TiNb₂(010) slab (#11); r²SCAN+rVV10; specific surface energy 2.41 J m-2
Pt₂Ag(011̄4) slab (#164); r²SCAN+rVV10; specific surface energy 2.00 J m-2
Sr₃In₄Ga₂As₆(010) slab (#15); DFT (r2SCAN); specific surface energy 0.65 J m-2
Li₂SiSb(101) slab (#123); DFT (r2SCAN); specific surface energy 0.45 J m-2